{"formula": "TiNbSbO6", "sg": "P-1", "xc": "DFT (r2SCAN)", "frequency of the most intense IR-active phonon [cm^-1]": 257, "highest infrared intensity among the vibrational modes [km/mol]": 2024, "total infrared absorption intensity [km/mol]": 16721, "max. polar LO freq. [cm^-1]": 896}
{"formula": "Mg5TeSe4", "sg": "I-4m2", "xc": "r2SCAN+rVV10 and r2SCAN", "remark": "signs depend on the cell's orientation", "piezoelectric modulus e15 [C/m2]": -0.22, "piezoelectric modulus e31 [C/m2]": -0.23}
{"formula": "LaHfO2N", "sg": "I2_12_12_1", "xc": "DFT (r2SCAN)", "second-order elastic constant C44 [GPa]": 89.8, "second-order elastic constant C55 [GPa]": 96.6, "second-order elastic constant C66 [GPa]": 86.7}
{"formula": "LaBiOSe2", "sg": "P4/nmm", "case": "electrons", "xc": "r2SCAN+SOC", "remark": "The undoped crystal's own electrons and holes change the coefficient by 10 μV/K or more up to 10¹⁹ per cm³ at 600 K and up to 10¹⁹ at 900 K, and the second set's often at heavier doping and lower temperature too. Those values hang on the gap, and on giving electrons and holes the same relaxation time. r2SCAN usually makes a gap too narrow. HSE06 gives these bands a gap of 0.44 eV", "peak τ-scaled power factor σS²/τ at 900 K under the constraint abs(S) ≥ 100 μV K⁻¹ [×10¹⁰ W/(m K² s)]": 35}
{"formula": "BaPd2P2", "sg": "P4/mmm", "case": "p-type carriers", "xc": "r2SCAN+SOC", "remark": "The undoped crystal's own electrons and holes change the coefficient by 10 μV/K or more up to 10²¹ per cm³ at 300 K, up to 10²¹ at 600 K and up to 10²¹ at 900 K, and the second set's often at heavier doping and lower temperature too. Those values, of which some even have their sign reversed, hang on the overlap, and on giving electrons and holes the same relaxation time. r2SCAN can close a real gap", "900 K Seebeck coefficient when doped to 1e+18 carriers per cubic centimeter [uV/K]": -7, "900 K Seebeck coefficient when doped to 1e+19 carriers per cubic centimeter [uV/K]": -7, "900 K Seebeck coefficient when doped to 1e+20 carriers per cubic centimeter [uV/K]": -7, "900 K Seebeck coefficient when doped to 1e+21 carriers per cubic centimeter [uV/K]": -12}
{"formula": "BaAg2SiSe2S2", "sg": "C2", "xc": "r2SCAN and r2SCAN+rVV10", "max. polar LO freq. [cm^-1]": 534}
{"formula": "marcasite-type RuSb2", "xc": "r2SCAN+SOC", "remark": "The undoped crystal's own electrons and holes change the coefficient by 10 μV/K or more up to 10¹⁸ per cm³ at 300 K, up to 10²⁰ at 600 K and up to 10²⁰ at 900 K, and the second set's often at heavier doping and lower temperature too. Those values hang on the gap, and on giving electrons and holes the same relaxation time. HSE06 gives these bands a gap of 0.52 eV", "ni at 300 K [cm^-3]": 8.2e+17, "ni at 600 K [cm^-3]": 1.5e+19, "ni at 900 K [cm^-3]": 6.2e+19}
{"formula": "Hg3(BO3)2", "sg": "R-3c", "xc": "r2SCAN+rVV10", "mean on-site force constant Φii of Hg [N/m]": 224, "mean on-site force constant Φii of B [N/m]": 615, "mean on-site force constant Φii of O [N/m]": 332}
{"formula": "USb2O6", "sg": "C2/m", "case": "electrons", "xc": "r2SCAN+SOC", "remark": "The undoped crystal's own electrons and holes change the coefficient by 10 μV/K or more up to 10¹⁹ per cm³ at 900 K, and the second set's often at heavier doping and lower temperature too. Those values, of which some even have their sign reversed, hang on the gap, and on giving electrons and holes the same relaxation time. r2SCAN usually makes a gap too narrow. HSE06 gives these bands a gap of 2.43 eV; The electrons are so heavy that they may hop rather than move in bands, which the calculation assumes", "maximum power factor divided by relaxation time at 300 K [×10¹⁰ W/(m K² s)]": 3.7, "maximum power factor divided by relaxation time at 600 K [×10¹⁰ W/(m K² s)]": 2.5, "maximum power factor divided by relaxation time at 900 K [×10¹⁰ W/(m K² s)]": 2.0}
{"formula": "double perovskite Eu2HoTaO6", "case": "for T = 300 K", "xc": "DFT (r2SCAN)", "frequency at which the normalised accumulated lattice thermal conductivity reaches 50% [cm^-1]": 50, "frequency at which the normalised accumulated lattice thermal conductivity reaches 90% [cm^-1]": 144}
{"formula": "ordered Ga0.5Al0.5Sb", "sg": "P-4m2", "case": "Al 2p, reference: aluminium, in space group 225", "xc": "DFT (r2SCAN)", "EB referred to the valence-band maximum (VBM) [eV]": 72.90, "XPS chemical shift [eV]": 0.20, "core-level shift excluding final-state screening [eV]": -0.14, "final-state screening contribution to the chemical shift [eV]": 0.34}
{"formula": "SiS", "sg": "Cmc2_1", "case": "for T = 300 K", "xc": "r2SCAN+rVV10", "median speed of heat-carrying phonons along the highest-κ direction [km/s]": 3.8, "median relaxation time of heat-carrying phonons along the highest-κ direction [ps]": 6.0}